Ca2(Cl2)(SO4)2 [No. 12]; r²SCAN; average Ca Bader charge 1.69 e; average S Bader charge 4.11 e; average Cl Bader charge 0.00 e; average O Bader charge -1.45 e
Y4PtZn [No. 216]; r²SCAN; average Y Bader charge 1.18 e; average Pt Bader charge -2.78 e; average Zn Bader charge -1.60 e
LaIr2Zn4 [P42/mnm]; r²SCAN; average La Bader charge 1.60 e; average Ir Bader charge -1.31 e; average Zn Bader charge 0.26 e
KTl2SbCl6 [No. 146]; r²SCAN+rVV10; average K Bader charge 0.85 e; average Tl Bader charge 0.77 e; average Sb Bader charge 1.72 e; average Cl Bader charge -0.68 e
Ag2Mo2O5(SeO3)2 [No. 15]; r²SCAN; average Ag Bader charge 0.82 e; average Mo Bader charge 2.79 e; average Se Bader charge 2.11 e; average O Bader charge -1.04 e
Sc4NbCo5 [No. 123]; r²SCAN; average Sc Bader charge 1.43 e; average Nb Bader charge 0.90 e; average Co Bader charge -1.33 e
La2Ni3AgSi4 [No. 115]; r²SCAN; average La Bader charge 1.52 e; average Ni Bader charge -0.61 e; average Ag Bader charge -0.53 e; average Si Bader charge -0.17 e
Dy5Co2B6 [No. 166]; r²SCAN; average Dy Bader charge 1.00 e; average Co Bader charge -0.67 e; average B Bader charge -0.54 e